[DFT-HSE06] an O vacancy with added N near the interface of amorphous SiO2 on amorphous InGaZnO4, 1.3 Å into the amorphous InGaZnO4 from interface 1 (remark: one site in one model; the passivant doesn't stay bonded at the defect): q_IAO(N), charge state +4 = 0.15 e, largest atomic Hirshfeld spin population, on N, charge state +4 = 0.61 Bohr magnetons
[DFT-HSE06] V_O + N near the interface of a-Al2O3 on a-In3GaZn2O8, at a depth of 6.7 Å in amorphous In3GaZn2O8 from interface 2 (remark: one site in one model): q_IAO(N), charge state +4 = -0.01 e